Relaxed structures from a DFT study of interstitial H near the interface of Si2N2O on Si(001)

They can include metastable forms and reference structures, such as a clean host or a free molecule. Learned potentials proposed many of the starting structures, and made any amorphous part.

A periodic cell (H9N50O25Si161, net moment 1 μB), relaxed in HSE06:
245
Lattice="11.5491 0 0 0 11.5491 0 -0.0578 0.2343 28.0609" pbc="T T T"
O 7.343 7.486 0.093
N 11.324 0.23 0.163
N 3.504 3.323 0.367
Si 9.502 3.913 0.724
Si 6.543 11.498 0.672
Si 1.377 0.33 0.888
Si 5.098 3.692 0.936
Si 5.883 7.632 0.858
Si 1.358 7.759 0.907
Si 9.702 0.103 0.976
Si 10.473 7.805 1.008
Si 2.079 4.016 1.139
Si 1.89 9.804 2.033
Si 5.818 1.808 2.119
Si 9.622 5.866 2.09
Si 5.959 9.65 2.089
Si 9.53 2.062 2.25
Si 5.582 5.712 2.186
Si 9.755 9.681 2.251
Si 1.671 2.081 2.408
Si 1.92 5.975 2.362
Si 7.64 5.812 3.446
Si 3.894 9.76 3.367
Si 3.805 1.913 3.482
Si 7.63 1.991 3.594
Si 11.475 5.771 3.598
Si 7.781 9.619 3.563
Si 0.092 9.747 3.613
Si 11.362 2.041 3.741
Si 3.823 5.928 3.687
Si 3.825 0.043 4.88
Si 3.832 3.878 4.861
Si 7.671 3.939 4.897
Si 7.679 7.705 4.905
Si 11.534 7.763 4.909
Si 3.861 7.9 4.902
Si 7.697 11.58 4.906
Si 11.513 0.074 5.009
Si 11.478 3.945 5.048
Si 5.754 0.06 6.248
Si 5.739 3.935 6.243
Si 1.926 0.07 6.292
Si 1.931 3.893 6.266
Si 9.542 3.936 6.333
Si 9.603 7.748 6.284
Si 1.925 7.785 6.263
Si 5.76 7.802 6.284
Si 9.578 11.592 6.328
Si 1.924 1.995 7.646
Si 5.757 2.008 7.603
Si 1.942 5.827 7.603
Si 5.727 5.844 7.623
Si 1.899 9.695 7.648
Si 5.752 9.719 7.649
Si 9.58 1.993 7.657
Si 9.586 5.843 7.679
Si 9.576 9.67 7.671
Si 3.847 2.022 8.992
Si 7.657 2.005 9.003
Si 11.529 1.999 8.985
Si 0.012 5.803 8.969
Si 3.822 5.817 9.01
Si 7.644 5.839 9.006
Si 3.827 9.715 9.017
Si 7.651 9.706 9.028
Si 11.529 9.684 9.007
Si -0.017 0.087 10.343
Si 0.004 7.72 10.314
Si 3.822 7.755 10.327
Si 7.637 7.761 10.345
Si 3.835 0.126 10.366
Si 7.645 0.101 10.373
Si -0.001 3.902 10.38
Si 3.821 3.904 10.414
Si 7.657 3.911 10.388
Si 9.607 7.721 11.621
Si 1.903 0.16 11.716
Si 9.614 3.905 11.734
Si 5.718 7.725 11.701
Si 1.913 7.759 11.69
Si 9.603 11.623 11.682
Si 5.736 0.124 11.763
Si 1.891 3.905 11.805
Si 5.746 3.882 11.783
Si 9.615 9.644 12.934
Si 1.901 9.741 12.953
Si 5.691 9.675 12.982
Si 9.603 1.963 13.068
Si 5.747 5.817 13.107
Si 1.923 5.874 13.112
Si 9.571 5.859 13.05
Si 1.926 2.002 13.235
Si 5.767 2.008 13.238
Si 7.663 9.541 14.199
Si 3.769 9.701 14.337
Si -0.014 9.818 14.267
Si 11.489 6.009 14.379
Si 7.777 1.937 14.528
Si 3.854 5.802 14.505
Si 7.675 5.779 14.462
Si 3.837 1.988 14.672
Si 0.463 2.046 15.134
Si 7.654 11.364 15.589
Si 3.771 7.806 15.715
Si 7.597 7.751 15.728
Si -0.022 8.004 15.677
Si 7.819 3.893 15.898
Si -0.016 4.266 15.89
Si 3.784 11.453 15.897
Si 11.411 11.42 15.974
H 1.677 2.034 16.071
Si 3.801 3.995 16.065
Si 9.548 8.219 16.915
Si 5.832 10.692 16.886
Si 1.862 7.872 17.099
Si 5.647 8.175 17.052
Si 5.887 3.661 17.219
Si 9.341 11.106 17.175
Si 9.711 4.438 17.336
Si 1.798 4.671 17.342
Si 1.819 11.087 17.272
O 9.281 0.995 18.006
N 1.931 9.438 18.001
N 1.707 6.324 18.052
N 9.088 9.583 18.055
N 6.081 2.19 18.255
H 10.06 3.353 18.275
O 5.323 7.257 18.416
O 1.504 3.514 18.492
Si 9.763 6.589 18.478
N 1.928 0.651 18.616
N 6.296 4.684 18.616
Si 6.15 0.493 18.722
N 8.256 7.159 19.103
Si 1.729 2.209 19.415
Si 5.496 5.972 19.415
Si 8.842 1.456 19.484
Si 6.634 3.256 19.498
Si 8.294 8.852 19.482
N 11.02 7.048 19.649
N 4.855 11.213 19.601
Si 3.313 0.342 19.714
Si 1.117 6.565 19.696
Si 1.666 9.453 19.7
N 7.489 0.481 19.874
H 7.899 6.679 19.922
O 6.813 9.394 19.934
N 3.369 2.05 19.964
N 8.237 3.015 19.957
N 4.104 5.132 19.995
O 0.087 9.655 20.032
O 10.117 1.172 20.441
N 2.104 7.911 20.359
N 2.534 10.624 20.621
Si 4.114 3.414 20.656
Si 10.847 8.407 20.721
O 5.705 3.118 20.837
N 1.341 5.315 20.788
O 6.257 6.474 20.823
Si 5.51 10.018 20.751
N 0.804 2.492 20.93
N 9.23 8.802 20.94
Si 2.998 5.474 21.243
N 4.728 8.595 21.437
Si 7.488 0.339 21.589
Si 10.842 2.07 21.584
Si 8.429 3.262 21.672
O 10.038 3.494 21.776
Si 1.341 3.899 21.786
Si 3.079 8.134 21.815
N 3.058 3.879 21.875
N 6.02 11.143 21.99
H 7.689 4.434 22.116
Si 5.903 7.45 22.102
O -0.037 8.193 22.19
Si 2.423 10.777 22.294
N 8.703 10.98 22.341
N 8.037 1.77 22.481
N 3.066 6.582 22.516
Si 8.68 9.297 22.48
N 7.167 8.473 22.739
O 1.078 11.432 22.844
O 3.61 11.723 22.751
N 2.586 9.255 22.998
Si 5.133 0.327 23.229
N 10.749 1.424 23.204
Si 9.136 0.721 23.401
N 5.163 2.038 23.392
H 6.037 2.542 23.413
N 0.797 4.259 23.432
N 5.382 6.39 23.468
H 6.786 8.804 23.623
Si 11.088 8.075 23.749
Si 0.808 1.095 23.885
O 7.945 6.054 23.868
N 9.726 9.131 23.914
N 2.19 2.139 23.961
Si 3.776 5.977 23.99
N 10.525 6.5 23.95
Si 3.861 2.61 24.3
N 3.487 4.321 24.443
Si 11.31 5.099 24.42
Si 6.526 5.98 24.617
Si 1.881 3.693 24.677
Si 2.179 9.355 24.651
Si 9.203 5.943 24.832
N 0.867 8.21 24.848
N 5.415 11.362 24.824
H 1.746 10.688 24.947
N 8.527 11.582 24.904
N 9.87 4.359 25.025
H 5.205 10.424 25.135
O 6.547 4.492 25.255
Si 9.204 10.047 25.277
O 0.557 0.719 25.445
N 3.205 6.799 25.401
O 6.436 7.139 25.763
O 3.433 9.307 25.752
N 0.692 5.511 25.856
Si 1.51 6.978 25.867
N 4.122 2.08 25.968
Si 5.42 0.988 26.069
N 6.865 1.967 26.144
O 8.084 9.202 26.111
O 8.906 6.691 26.243
N 9.792 1.748 26.328
N 1.633 3.234 26.341
O 10.409 10.499 26.279
Si 8.258 0.991 26.369
Si 10.972 0.484 26.539
Si 9.762 3.44 26.453
Si 6.879 3.63 26.611
Si 7.697 7.719 26.6
Si 3.536 7.949 26.652
Si 2.94 2.43 27.148
Si 0.801 4.414 27.255
N 8.375 3.886 27.376
N 1.977 7.66 27.39
O 5.449 11.681 27.463
O 5.792 4.223 27.604
N 10.79 3.993 27.698
O 4.699 8.017 27.735
H 10.01 8.172 27.658
O 2.404 1.012 27.792
N 8.141 0.297 28.003

A periodic cell (H8N50O25Si161), relaxed in r2SCAN:
244
Lattice="11.5491 0 0 0 11.5491 0 -0.0578 0.2343 28.0609" pbc="T T T"
O 7.33 7.473 0.105
N 11.362 0.212 0.173
N 3.542 3.255 0.343
Si 9.525 3.925 0.744
Si 6.558 11.469 0.693
Si 1.424 0.268 0.898
Si 5.122 3.67 0.942
Si 5.861 7.607 0.864
Si 1.37 7.685 0.891
Si 9.737 0.084 1.008
Si 10.487 7.785 0.996
Si 2.122 3.958 1.146
Si 1.919 9.74 2.026
Si 5.849 1.79 2.122
Si 9.634 5.865 2.108
Si 5.964 9.62 2.098
Si 5.586 5.691 2.201
Si 9.568 2.056 2.257
Si 9.778 9.653 2.261
Si 1.71 2.027 2.417
Si 1.94 5.924 2.369
Si 3.91 9.734 3.385
Si 3.841 1.897 3.502
Si 7.65 5.8 3.46
Si 7.662 1.976 3.6
Si 11.494 5.749 3.613
Si 7.797 9.598 3.568
Si 0.119 9.715 3.62
Si 3.836 5.908 3.708
Si 11.398 2.019 3.752
Si 3.854 3.863 4.886
Si 7.689 3.923 4.909
Si 0.008 7.743 4.932
Si 7.697 7.691 4.924
Si 3.882 7.878 4.927
Si 3.849 11.571 4.897
Si 7.72 11.562 4.915
Si -0.011 0.048 5.019
Si 11.499 3.923 5.063
Si 1.949 0.056 6.311
Si 1.951 3.881 6.287
Si 5.764 3.922 6.268
Si 9.561 3.92 6.348
Si 9.621 7.734 6.309
Si 1.946 7.773 6.29
Si 5.784 7.785 6.312
Si 5.78 11.592 6.269
Si 9.6 11.576 6.342
Si 5.781 1.993 7.626
Si 1.963 5.815 7.627
Si 1.944 1.985 7.665
Si 9.599 1.98 7.676
Si 5.756 5.829 7.657
Si 9.607 5.826 7.703
Si 1.922 9.685 7.676
Si 5.781 9.704 7.679
Si 9.594 9.662 7.7
Si 0.001 1.998 9.003
Si 3.867 2.015 9.012
Si 7.677 1.997 9.032
Si 0.033 5.792 8.993
Si 3.843 5.808 9.035
Si 7.672 5.824 9.049
Si 0 9.681 9.035
Si 3.853 9.703 9.046
Si 7.673 9.703 9.074
Si 0.025 7.712 10.336
Si 0.003 0.093 10.367
Si 3.853 0.122 10.388
Si 7.67 0.105 10.421
Si 0.019 3.895 10.41
Si 3.834 3.897 10.44
Si 7.686 3.895 10.437
Si 3.845 7.742 10.362
Si 7.678 7.751 10.391
Si 1.925 0.174 11.739
Si 5.747 7.714 11.736
Si 9.652 7.698 11.675
Si 1.928 7.751 11.719
Si 9.632 11.644 11.72
Si 5.74 0.146 11.801
Si 1.911 3.899 11.84
Si 5.752 3.885 11.816
Si 9.641 3.889 11.781
Si 9.677 9.653 12.947
Si 1.901 9.749 12.961
Si 5.712 9.683 12.991
Si 9.642 5.833 13.117
Si 9.68 1.961 13.164
Si 5.777 5.809 13.16
Si 1.914 5.872 13.15
Si 1.876 2 13.289
Si 5.726 2.035 13.304
Si 7.709 9.556 14.17
Si 3.774 9.734 14.328
Si 0.023 9.809 14.336
Si 7.775 1.969 14.528
Si 7.726 5.741 14.504
Si 3.854 5.843 14.526
Si -0.012 5.866 14.51
Si 11.493 2.066 14.705
Si 3.767 2.049 14.755
Si 7.719 11.387 15.551
Si 7.661 7.765 15.682
Si 3.788 7.855 15.718
Si 0.014 7.951 15.692
Si 3.809 11.485 15.894
Si 7.95 3.869 15.976
Si 0.334 4.07 15.978
Si 11.46 11.521 15.973
Si 3.833 4.109 16.148
Si 5.887 10.755 16.817
Si 9.582 8.216 16.918
Si 5.723 8.28 16.949
Si 1.88 7.906 17.12
Si 5.942 3.677 17.183
Si 9.373 11.124 17.18
Si 9.948 4.371 17.325
Si 1.872 11.165 17.283
O 9.214 1.023 18.002
N 1.916 9.506 18.023
N 1.722 6.4 18.107
N 9.098 9.584 18.067
Si 2.781 4.969 18.166
N 5.958 2.215 18.32
H 10.103 3.368 18.415
O 5.474 7.425 18.354
Si 9.77 6.553 18.458
N 6.237 4.73 18.606
Si 6.118 0.497 18.688
N 2.081 0.711 18.66
O 2.114 3.552 18.761
N 8.264 7.119 19.122
Si 5.466 6.096 19.285
Si 8.771 1.51 19.47
Si 6.494 3.325 19.528
N 3.852 5.549 19.536
Si 8.302 8.823 19.473
N 4.85 11.068 19.499
Si 1.937 2.19 19.611
Si 1.066 6.623 19.711
N 10.986 7.087 19.665
Si 1.608 9.46 19.71
Si 3.328 11.712 19.775
N 7.441 0.489 19.87
N 8.11 3.042 19.981
H 7.937 6.633 19.952
O 6.83 9.351 19.971
O 0.039 9.715 20.058
O 10.043 1.226 20.448
N 2.017 7.946 20.389
N 3.374 1.683 20.497
N 1.354 5.33 20.734
Si 10.82 8.439 20.735
Si 5.487 9.957 20.693
N 2.521 10.534 20.697
O 6.109 6.422 20.797
N 0.784 2.537 20.942
O 5.62 3.271 20.913
Si 3.067 5.446 21.039
N 9.206 8.82 20.956
N 4.688 8.59 21.43
Si 4.206 2.733 21.471
Si 7.424 0.348 21.571
Si 10.803 2.12 21.568
Si 8.352 3.287 21.679
Si 1.337 3.964 21.749
O 9.967 3.524 21.781
N 3.087 3.918 21.765
Si 3.037 8.107 21.791
N 5.916 11.165 21.92
Si 5.849 7.426 22.079
H 7.633 4.455 22.166
O 11.48 8.207 22.21
N 3.131 6.514 22.385
Si 2.334 10.694 22.359
N 8.598 10.984 22.378
N 7.932 1.787 22.501
Si 8.629 9.291 22.483
N 7.129 8.438 22.733
O 1 11.436 22.825
N 2.502 9.159 23.029
O 3.501 11.563 23.034
N 4.866 2.089 23.076
Si 5.055 0.254 23.189
N 10.676 1.449 23.196
H 5.786 2.528 23.212
Si 9.062 0.742 23.406
N 0.774 4.295 23.361
N 5.381 6.36 23.456
H 6.808 8.626 23.684
Si 11.047 8.075 23.761
Si 0.729 1.108 23.865
N 2.079 2.196 23.93
Si 3.764 5.957 23.911
O 7.925 6.066 23.882
N 9.687 9.138 23.924
N 10.482 6.501 23.951
Si 3.696 2.592 24.325
Si 11.251 5.076 24.333
N 3.449 4.311 24.433
Si 6.505 5.972 24.623
Si 1.794 3.808 24.729
Si 2.124 9.305 24.686
H 6.552 11.06 24.714
N 5.633 11.501 24.729
Si 9.176 5.943 24.849
N 0.803 8.158 24.892
H 1.627 10.626 24.916
N 8.499 11.591 24.943
N 9.842 4.349 25.013
O 6.537 4.475 25.249
N 3.202 6.814 25.312
Si 9.196 10.048 25.298
O 0.544 0.716 25.429
N 0.809 5.346 25.717
Si 1.519 6.9 25.82
O 6.418 7.134 25.768
O 3.339 9.316 25.819
N 4.117 1.982 25.893
Si 5.478 0.986 26.081
O 8.059 9.208 26.123
N 6.889 1.992 26.197
O 8.895 6.692 26.26
O 10.409 10.5 26.287
Si 8.283 1.011 26.425
N 9.816 1.757 26.358
N 1.652 3.148 26.363
Si 9.768 3.454 26.459
Si 10.993 0.48 26.557
Si 6.896 3.659 26.633
Si 7.677 7.718 26.614
Si 3.523 7.916 26.633
Si 2.961 2.352 27.147
Si 0.841 4.35 27.271
N 8.39 3.915 27.388
N 1.977 7.517 27.372
O 5.489 11.654 27.446
O 5.79 4.261 27.601
H 10.019 8.164 27.647
N 10.804 4.04 27.682
O 4.684 7.975 27.722
O 2.459 0.925 27.785
N 8.165 0.286 28.031

A periodic cell (H17N100O50Si322, charge +1), relaxed in HSE06:
489
Lattice="11.5491 11.5491 0 -11.5491 11.5491 0 -0.0578 0.2343 28.0609" pbc="T T T"
O -4.228 7.491 0.1
O 7.327 7.488 0.087
N -0.204 0.22 0.154
N -0.21 11.767 0.184
N -8.018 14.821 0.35
N 3.516 14.848 0.377
Si -2.033 3.921 0.718
Si -5 11.495 0.698
Si 6.553 11.492 0.674
Si -2.026 15.474 0.761
Si -5.692 7.632 0.863
Si 5.866 7.618 0.853
Si 1.362 7.709 0.876
Si -10.15 11.84 0.884
Si 1.397 11.851 0.908
Si 1.35 19.278 0.922
Si -1.074 7.795 1.005
Si -1.828 11.647 1.009
Si 9.718 11.646 0.974
Si -6.437 15.229 0.951
Si 5.106 15.229 0.951
Si -1.079 19.348 1.023
Si 2.11 3.977 1.136
Si 2.096 15.544 1.155
Si -9.653 9.776 2.042
Si 1.902 9.763 2.023
Si -1.926 5.864 2.096
Si -5.594 9.642 2.101
Si 5.957 9.638 2.085
Si 5.83 13.348 2.129
Si -5.718 13.351 2.135
Si -1.925 17.42 2.121
Si -1.999 2.061 2.24
Si 5.583 5.705 2.2
Si 5.578 17.257 2.196
Si -1.784 9.667 2.264
Si -2 13.61 2.272
Si -1.788 21.229 2.259
Si 1.691 2.047 2.405
Si 1.928 5.946 2.354
Si 1.687 13.609 2.424
Si 1.92 17.504 2.382
Si 3.899 9.747 3.371
Si -7.653 9.753 3.383
Si -3.91 5.811 3.452
Si -7.731 13.457 3.496
Si 3.819 13.455 3.496
Si -3.91 17.358 3.465
Si -0.067 5.762 3.597
Si -3.763 9.612 3.571
Si 7.782 9.613 3.563
Si 0.106 9.727 3.616
Si -3.905 13.536 3.61
Si 7.649 13.539 3.592
Si -0.07 17.314 3.622
Si 0.095 21.287 3.622
Si -0.172 2.033 3.737
Si 3.823 5.923 3.694
Si 3.826 17.473 3.703
Si -0.17 13.581 3.76
Si -3.871 3.935 4.9
Si -3.866 7.701 4.917
Si -0.01 7.752 4.919
Si -7.682 7.895 4.922
Si 3.864 7.893 4.914
Si -7.717 11.586 4.894
Si -3.844 11.573 4.918
Si 3.83 11.581 4.886
Si 7.705 11.577 4.906
Si -7.712 15.425 4.872
Si 3.838 15.423 4.874
Si -3.875 15.484 4.913
Si -3.867 19.255 4.918
Si -0.011 19.309 4.927
Si -0.029 0.069 5.014
Si -0.062 3.936 5.048
Si -0.026 11.608 5.016
Si -0.066 15.486 5.066
Si -1.999 3.934 6.335
Si 1.936 3.891 6.273
Si -1.943 7.745 6.298
Si -5.779 7.801 6.304
Si 1.927 7.781 6.275
Si 5.765 7.796 6.298
Si -9.619 11.618 6.301
Si -5.787 11.605 6.262
Si -1.963 11.586 6.337
Si 1.932 11.613 6.3
Si 5.762 11.605 6.251
Si 9.584 11.591 6.331
Si 1.937 15.439 6.278
Si -5.805 15.481 6.258
Si -2.004 15.481 6.348
Si 5.749 15.482 6.25
Si -1.944 19.296 6.301
Si 1.928 19.334 6.279
Si 1.944 5.824 7.614
Si 5.735 5.84 7.643
Si -5.787 13.553 7.617
Si 5.762 13.554 7.607
Si 1.944 17.374 7.614
Si 5.738 17.388 7.638
Si -1.957 5.838 7.689
Si -9.645 9.697 7.662
Si -5.784 9.72 7.672
Si -1.972 9.671 7.691
Si 1.9 9.693 7.66
Si 5.759 9.717 7.658
Si 9.582 9.675 7.685
Si -9.62 13.545 7.654
Si -1.968 13.537 7.67
Si 1.926 13.541 7.653
Si 9.586 13.542 7.662
Si -1.962 17.389 7.695
Si -0.013 2.005 8.991
Si -3.897 5.835 9.025
Si 0.015 5.801 8.981
Si 3.824 5.817 9.021
Si -7.716 9.717 9.027
Si -0.018 9.687 9.023
Si 3.83 9.713 9.022
Si 7.655 9.712 9.041
Si -0.018 13.549 8.993
Si -7.7 13.572 9.001
Si -3.891 13.551 9.021
Si 3.849 13.572 8.992
Si 7.66 13.556 9.006
Si -3.899 17.382 9.033
Si 0.013 17.35 8.98
Si 3.826 17.368 9.015
Si -0.014 21.241 9.022
Si -3.891 9.722 9.065
Si 0.011 7.719 10.325
Si 3.826 7.755 10.339
Si 0.01 19.27 10.321
Si 3.829 19.304 10.336
Si -0.005 0.102 10.357
Si -0.001 3.902 10.397
Si -3.899 7.762 10.365
Si 7.651 7.767 10.361
Si -0.022 11.643 10.358
Si -7.71 11.677 10.376
Si -3.896 11.67 10.424
Si 3.833 11.676 10.363
Si 7.651 11.659 10.384
Si -3.89 15.45 10.418
Si -0.004 15.449 10.392
Si -7.734 15.454 10.424
Si 3.818 15.455 10.415
Si 7.663 15.454 10.407
Si -1.927 7.722 11.639
Si -1.927 19.276 11.637
Si -5.825 7.731 11.711
Si 5.726 7.733 11.708
Si 1.918 7.76 11.703
Si -1.934 11.648 11.728
Si 9.607 11.643 11.683
Si -9.631 11.721 11.733
Si 1.904 11.719 11.713
Si 1.918 19.31 11.695
Si -1.935 3.896 11.754
Si 1.893 3.9 11.824
Si -5.831 11.694 11.797
Si 5.728 11.688 11.76
Si -5.82 15.437 11.801
Si -1.933 15.441 11.756
Si 5.736 15.44 11.786
Si 1.892 15.453 11.81
Si 1.892 9.754 12.948
Si -1.896 21.217 12.929
Si -1.916 9.648 12.951
Si -9.643 9.745 12.955
Si -5.855 9.682 12.992
Si 5.698 9.692 12.974
Si -1.961 5.857 13.067
Si 1.925 5.871 13.127
Si 9.622 13.505 13.122
Si -5.798 17.375 13.118
Si -1.968 17.403 13.057
Si 1.92 17.423 13.114
Si 5.752 17.371 13.117
Si -1.895 13.53 13.167
Si 5.716 13.57 13.245
Si -9.671 13.552 13.281
Si -5.853 13.587 13.29
Si 1.879 13.55 13.252
Si -3.878 9.538 14.197
Si 7.691 9.576 14.159
Si -7.78 9.71 14.34
Si 3.765 9.737 14.314
Si -0.002 9.815 14.297
Si 0.012 21.374 14.296
Si -0.045 5.971 14.411
Si -0.055 17.537 14.395
Si -3.865 5.78 14.469
Si 3.859 5.853 14.516
Si -3.813 13.494 14.52
Si 7.733 13.508 14.508
Si -3.865 17.318 14.466
Si 3.851 17.363 14.504
Si -0.1 1.974 14.628
Si -0.042 13.585 14.682
Si 3.781 13.554 14.688
Si -7.791 13.586 14.776
Si -3.88 11.368 15.574
Si 7.686 11.391 15.562
Si -3.946 7.753 15.731
Si 3.777 7.864 15.704
Si -0.004 7.986 15.692
Si -3.907 19.332 15.66
Si 3.775 19.364 15.723
Si -0.018 19.542 15.675
Si -0.079 4.076 15.767
Si 0.007 15.728 15.847
Si -3.718 3.897 15.907
Si -7.748 11.455 15.912
Si -0.12 11.501 15.95
Si 3.791 11.473 15.889
Si -3.687 15.428 15.912
Si -0.096 23.037 15.97
Si 3.809 15.561 16.071
Si 3.894 4.123 16.152
H 1.244 4.039 16.448
Si 5.86 10.749 16.842
Si -1.995 8.234 16.909
Si 5.713 8.284 16.933
Si -5.695 10.695 16.866
Si -1.995 19.773 16.908
Si 1.877 7.908 17.114
Si -5.895 8.177 17.057
Si 1.856 19.414 17.089
Si -2.201 11.131 17.173
Si 9.368 11.122 17.162
Si -5.606 15.214 17.216
Si 5.895 15.227 17.215
Si -1.788 4.413 17.337
Si -9.679 11.133 17.297
Si 1.829 11.132 17.253
Si -1.798 15.965 17.327
Si 1.802 16.182 17.316
N 1.898 9.495 17.996
N 9.091 9.59 18.041
O -2.343 12.565 18.011
O 9.284 12.556 18
N 1.673 17.838 18.021
N 1.921 21.002 18.005
N 1.735 6.404 18.1
N -2.46 9.596 18.054
Si 2.803 4.986 18.203
N 6.076 13.755 18.249
H -1.458 3.356 18.316
O 5.49 7.397 18.314
N -5.578 13.754 18.321
H -1.503 14.904 18.314
O -6.234 7.268 18.427
Si -1.773 6.6 18.465
O 1.481 15.046 18.478
Si -1.801 18.126 18.459
N 1.928 12.216 18.61
N 6.287 16.246 18.617
N -5.292 16.262 18.62
O 2.131 3.543 18.725
Si -5.44 12.029 18.711
Si 6.156 12.06 18.706
N -9.467 12.244 18.662
N -3.283 7.155 19.1
N -3.298 18.701 19.111
Si 5.496 6.1 19.281
Si 1.713 13.758 19.42
Si 5.481 17.524 19.42
N 3.877 5.56 19.525
Si -3.247 8.846 19.476
Si 8.295 8.857 19.468
N -6.703 11.058 19.524
Si -2.787 13.031 19.487
Si 8.848 13.025 19.477
Si 6.627 14.816 19.495
Si -5.041 14.852 19.545
Si 1.95 2.193 19.61
N -0.544 7.114 19.649
N 4.856 11.231 19.577
N -0.549 18.558 19.645
Si 1.097 6.675 19.711
Si 1.626 9.542 19.699
Si 3.317 11.913 19.709
Si 1.089 18.049 19.675
Si 1.646 20.916 19.698
Si -8.232 11.69 19.783
H -3.647 6.672 19.914
O 6.824 9.415 19.932
N -4.122 12.027 19.884
N 7.493 12.047 19.862
N 8.232 14.581 19.95
H -3.619 18.225 19.947
O -4.73 9.349 19.958
O 0.048 9.742 20.048
N 3.358 13.613 19.963
N -3.425 14.572 19.985
N 4.091 16.678 20.002
O 0.08 21.156 20.036
N 2.089 19.379 20.338
N 2.042 8.015 20.377
O 10.131 12.763 20.434
O -1.518 12.734 20.452
N -8.177 13.219 20.497
N 2.526 10.677 20.635
N 1.39 5.365 20.713
Si -0.715 8.47 20.726
Si -6.061 9.94 20.719
Si 5.511 10.046 20.73
N -9.022 10.476 20.678
Si 4.111 14.964 20.663
Si -0.721 19.911 20.723
O 6.12 6.444 20.786
O -5.299 6.465 20.828
O 5.701 14.668 20.836
N 1.318 16.814 20.781
N 0.811 2.572 20.925
N -2.335 8.835 20.95
N 0.77 14.015 20.932
O -5.927 14.796 20.911
N -2.325 20.351 20.929
Si 3.095 5.473 21.035
Si 2.97 17.001 21.242
N 4.72 8.634 21.405
N -6.853 8.558 21.453
Si -7.346 14.275 21.475
Si -0.704 2.127 21.57
Si -4.122 11.887 21.59
Si 7.48 11.905 21.576
Si -0.751 13.611 21.582
Si -3.134 3.28 21.662
N 3.104 3.937 21.742
Si 1.354 3.996 21.738
Si -3.178 14.812 21.688
O -1.525 3.538 21.765
Si 3.078 8.153 21.773
O -1.567 15.026 21.783
Si 1.331 15.41 21.797
Si 3.038 19.643 21.814
N -5.627 11.153 21.937
N 3.047 15.409 21.883
N 6.009 11.167 21.974
H -3.879 4.448 22.111
Si -5.669 7.421 22.114
Si 5.869 7.461 22.067
O -0.063 8.218 22.196
H -3.896 15.988 22.161
O -0.063 19.693 22.193
Si -9.217 10.694 22.341
Si 2.417 10.776 22.314
N 8.692 10.99 22.331
N 3.168 6.553 22.363
N -2.945 10.979 22.386
Si -2.906 9.292 22.491
Si 8.667 9.302 22.463
N -3.605 13.321 22.509
N 8.027 13.335 22.468
N 3.038 18.098 22.52
N 7.16 8.454 22.705
N -4.411 8.457 22.752
O -10.527 11.474 22.794
O 3.601 11.7 22.815
O 1.062 11.425 22.854
N 2.579 9.234 22.997
O -8.041 11.559 23.002
N 2.482 20.718 23.012
N -6.685 13.64 23.072
N -0.829 1.474 23.192
Si -6.497 11.807 23.195
Si 5.136 11.88 23.236
N -0.846 12.949 23.202
H -5.763 14.072 23.201
N 0.794 4.335 23.348
N 5.402 6.39 23.446
Si -2.47 12.278 23.419
Si 9.12 12.286 23.387
N 5.139 13.59 23.393
H 6.004 14.109 23.41
N 0.77 15.773 23.428
N -6.189 6.369 23.474
H 6.814 8.709 23.629
H -4.751 8.699 23.681
Si -0.486 8.093 23.75
Si -0.49 19.598 23.754
Si 0.755 1.125 23.863
Si 3.788 5.98 23.899
O -3.631 6.056 23.88
N -1.844 9.153 23.922
Si 0.783 12.64 23.887
N -9.457 13.774 23.92
O -3.603 17.605 23.873
N -1.841 20.673 23.901
N -1.064 6.525 23.962
N 2.159 13.688 23.97
Si 3.75 17.513 23.997
N -1.04 18.023 23.959
Si -0.292 5.097 24.328
Si -7.844 14.163 24.326
Si 3.831 14.15 24.306
N 3.464 4.333 24.406
Si -0.258 16.62 24.411
N 3.461 15.864 24.464
Si -5.049 5.969 24.63
Si 2.168 9.332 24.65
Si -5.021 17.55 24.617
Si 1.808 3.841 24.715
H -4.992 11.1 24.719
N -5.918 11.525 24.736
Si 1.852 15.247 24.711
Si 2.115 20.863 24.675
Si -2.376 5.95 24.846
N 0.849 8.179 24.841
N 5.455 11.363 24.823
Si -2.356 17.48 24.848
H -9.921 10.644 24.879
H 1.7 10.653 24.943
N -3.056 11.592 24.949
N 8.539 11.596 24.898
N 0.809 19.721 24.887
N -1.694 4.364 25.003
N -1.694 15.894 25.044
H 5.29 10.415 25.127
N 3.211 6.814 25.307
Si -2.352 10.052 25.302
Si 9.208 10.055 25.265
O 6.534 16.034 25.267
O -5.005 16.066 25.275
O -10.994 12.277 25.422
O 0.542 12.252 25.444
N 3.192 18.37 25.391
N 0.817 5.368 25.707
O 6.433 7.177 25.742
Si 1.53 6.923 25.797
O -5.132 7.136 25.767
O -8.213 9.336 25.796
O 3.399 9.3 25.776
N 0.732 16.991 25.825
N -7.431 13.558 25.895
Si 1.498 18.492 25.874
N 4.118 13.609 25.967
O -3.486 9.203 26.111
O 8.094 9.214 26.113
Si 5.43 12.534 26.07
Si -6.071 12.564 26.085
N 6.873 13.517 26.152
N -4.657 13.56 26.192
N 1.664 3.18 26.345
O -2.662 6.693 26.258
O -1.151 10.504 26.297
N 9.805 13.304 26.335
O -2.658 18.238 26.251
O -1.13 22.051 26.261
Si -1.786 3.447 26.439
Si 8.267 12.543 26.373
Si -3.271 12.569 26.429
N -1.739 13.304 26.359
N 1.629 14.735 26.368
Si 10.982 12.032 26.532
Si -1.778 15 26.485
Si -3.878 7.72 26.61
Si 3.53 7.914 26.624
Si -0.565 12.032 26.564
Si -4.647 15.226 26.642
Si 6.882 15.176 26.622
Si -3.854 19.284 26.6
Si 3.505 19.512 26.659
Si -8.594 13.925 27.145
Si 2.949 13.947 27.164
Si 0.833 4.366 27.253
N 1.972 7.553 27.35
Si 0.821 15.935 27.274
N -3.163 3.895 27.369
N -3.158 15.46 27.411
N 1.959 19.158 27.404
O -6.068 11.691 27.453
O 5.461 11.676 27.463
O -5.757 15.8 27.618
O 5.805 15.771 27.624
N -0.751 4.04 27.663
O -6.872 8.029 27.735
O 4.678 7.966 27.723
H -1.55 8.169 27.658
N -0.747 15.56 27.721
H -1.542 19.705 27.671
O -9.109 12.504 27.782
O 2.424 12.526 27.81
N 8.154 11.843 28.003
N -3.398 11.853 28.038
